[DFT-r2SCAN] La₂SiO₅ (space group C2/c, no. 15): net magnetic moment μ = 0.00 μB per atom